Calculated properties

When Cl2CuH6N2 [Cmcm, orthorhombic] is calculated with r2SCAN+rVV10, the NN N–H separation is 1.02 Å, the NN Cu–N separation is 1.96 Å and the NN Cu–Cl separation is 2.36 Å.
We ran r2SCAN+U on Ca6FeMn7O24Sr2 [Amm2, orthorhombic] and found that its NN Mn–O separation is 1.86 Å, its NN Fe–O separation is 1.87 Å, its NN Ca–O separation is 2.62 Å and its NN Sr–O separation is 2.69 Å.
We ran r2SCAN+rVV10 on Na3PuBr7 [Cm] and found that its NN Pu–Br separation is 2.74 Å and its NN Na–Br separation is 2.78 Å.
We ran r2SCAN on Rh6SnW [P4/mmm, tetragonal] and found that its closest Rh–Rh contact distance is 2.67 Å, its NN W–Rh separation is 2.67 Å and its NN Rh–Sn separation is 2.74 Å.
When Ga3Ir2RhZr3 [P-62m, hexagonal] is calculated with r2SCAN, the NN Rh–Ga separation is 2.57 Å, the NN Ir–Ga separation is 2.68 Å and the NN Zr–Ir separation is 2.79 Å.
When Br6PbTlY [P-31c, trigonal] is calculated with r2SCAN+rVV10, the NN Y–Br separation is 2.80 Å, the NN Pb–Br separation is 3.02 Å and the NN Tl–Br separation is 3.27 Å.
We ran r2SCAN on Sc2CrRh9 [P4/mmm] and found that its NN Cr–Rh separation is 2.65 Å, its closest Rh–Rh contact distance is 2.65 Å and its NN Sc–Rh separation is 2.72 Å.
We ran r2SCAN on As2AuSm [Cmce, orthorhombic] and found that its closest As–As contact distance is 2.53 Å, its NN Au–As separation is 2.75 Å and its NN Sm–As separation is 2.98 Å.
We ran r2SCAN on As2O8TaTl [P-3m1, trigonal] and found that its NN As–O separation is 1.62 Å, its NN Ta–O separation is 1.96 Å and its NN Tl–O separation is 3.18 Å.
We ran r2SCAN+U on BaC4Ni3O12 [R32, rhombohedral] and found that its NN C–O separation is 1.27 Å, its NN Ni–O separation is 2.00 Å and its NN Ba–O separation is 2.58 Å.
When Ca2PdPt4Sn3 [P-4m2, tetragonal] is calculated with r2SCAN, the NN Pt–Sn separation is 2.58 Å, the NN Pd–Pt separation is 2.78 Å and the NN Ca–Pt separation is 3.04 Å.
We ran r2SCAN on La3Zn2Sb3O14 [R-3m] and found that its NN Zn–O separation is 1.88 Å, its NN Sb–O separation is 1.94 Å and its NN La–O separation is 2.42 Å.
When ordered Ta0.25Nb0.75 [Fm-3m, cubic] is calculated with r2SCAN, the closest Nb–Nb contact distance is 2.86 Å and the NN Ta–Nb separation is 2.86 Å.
When C36H38 [P-1] is calculated with r2SCAN+rVV10, the NN C–H separation is 1.08 Å and the closest C–C contact distance is 1.21 Å.
We ran r2SCAN on AsSc8Si3Te4 [R-3m, rhombohedral] and found that its NN Sc–Si separation is 2.71 Å, its NN Sc–As separation is 2.74 Å and its NN Sc–Te separation is 2.97 Å.
We ran r2SCAN on Ca3Ni4Y3 [Amm2, orthorhombic] and found that its closest Ni–Ni contact distance is 2.39 Å, its NN Y–Ni separation is 2.86 Å and its NN Ca–Ni separation is 2.98 Å.
We ran r2SCAN on AuPd2Pt4 [C2/m, monoclinic] and found that its closest Pt–Pt contact distance is 2.75 Å, its NN Pd–Pt separation is 2.78 Å and its NN Pd–Au separation is 2.79 Å.
We ran r2SCAN+U on F6NiSc [R-3, rhombohedral] and found that its NN Ni–F separation is 1.89 Å and its NN Sc–F separation is 2.02 Å.
When Ag2F6HgTl2 [C2/m, monoclinic] is calculated with r2SCAN, the NN Ag–F separation is 2.22 Å, the NN Hg–F separation is 2.30 Å and the NN Tl–F separation is 2.55 Å.
We ran r2SCAN+rVV10 on C10H8N4O2 [P21/c, monoclinic] and found that its NN C–H separation is 1.08 Å, its NN C–N separation is 1.17 Å and its NN C–O separation is 1.31 Å.
When Ag5Al2Ga [Pbam, orthorhombic] is calculated with r2SCAN, the NN Ag–Ga separation is 2.80 Å, the NN Ag–Al separation is 2.81 Å and the closest Ag–Ag contact distance is 2.85 Å.
When Al8CoPd2 [C2/m, monoclinic] is calculated with r2SCAN, the NN Co–Al separation is 2.36 Å and the NN Pd–Al separation is 2.57 Å.
When ordered SrGe0.75Si0.25 [Pmm2, orthorhombic] is calculated with r2SCAN, the NN Ge–Si separation is 2.57 Å, the closest Ge–Ge contact distance is 2.62 Å, the NN Sr–Ge separation is 3.27 Å and the NN Sr–Si separation is 3.29 Å.
We ran r2SCAN on HoAl3(BO3)4 [R32] and found that its NN B–O separation is 1.37 Å, its NN Al–O separation is 1.86 Å and its NN Ho–O separation is 2.31 Å.
We ran r2SCAN on Heusler Fe2GaTi and found that its NN Fe–Ga separation is 2.58 Å and its NN Fe–Ti separation is 2.58 Å.
When Y7Bi4 [C2/m] is calculated with r2SCAN+rVV10, the NN Y–Bi separation is 3.07 Å.
When gamma-brass Au9In4 is calculated with r2SCAN, the closest Au–Au contact distance is 2.75 Å and the NN Au–In separation is 2.81 Å.
When Cl4Tc [Pbca, orthorhombic] is calculated with r2SCAN+rVV10, the NN Tc–Cl separation is 2.24 Å.
When As3BaCuSi2 [Pnma, orthorhombic] is calculated with r2SCAN, the closest Si–Si contact distance is 2.34 Å, the NN Si–As separation is 2.37 Å, the NN Cu–As separation is 2.46 Å and the NN Ba–As separation is 3.30 Å.
When NbPtRuTa [Pmmm, orthorhombic] is calculated with r2SCAN, the NN Nb–Ru separation is 2.79 Å and the NN Ta–Pt separation is 2.79 Å.
When NiO6Sr2Te [P21/c, monoclinic] is calculated with r2SCAN+U, the NN Te–O separation is 1.92 Å, the NN Ni–O separation is 2.08 Å and the NN Sr–O separation is 2.53 Å.
When Ga2Li3 [R-3m, rhombohedral] is calculated with r2SCAN, the NN Li–Ga separation is 2.65 Å and the closest Li–Li contact distance is 2.65 Å.